Calculated properties

DFT (r2SCAN) gives Ca2Pb3SnSb2 (P-4m2) (remark: doubtful: it includes the strain energy of another functional's geometry) an excess enthalpy over a mechanical mixture of P-4m2 Ca2Pb3Sn3 and P-4m2 Ca2Pb3Sb3 of -3.915 meV/atom.